Computed values

r2SCAN meta-GGA predicts that B7N3P3As (Imm2) (+1.6% uniaxial strain along [001]) has a calculated E_gap of 0.58 eV.

SOGGA predicts that orthorhombic Ti3MoSi4 (Pmmm, no. 47) (biaxial ε∥ = -3%, (001) plane) has a calculated E_gap of 0.00 eV.

HSE06 hybrid DFT predicts that hexagonal PuGe2 (P6/mmm, no. 191) (remark: not the ground state; doubtful: the cell isn't fully relaxed) has a calculated E_gap of 0.00 eV.

OFR2 gives FePd8 (I4/mmm) a calculated E_gap of 0.00 eV.